Task: estimate the r2SCAN+rVV10 result for ordered AlGe0.5Si0.5Te3 (P-1).
Answer: volume 29.2 Å³ per atom

Q: What does r²SCAN give for Eu3Hf3Sb4 (R-3m)?
A: The volume is 29.5 Å³ per atom.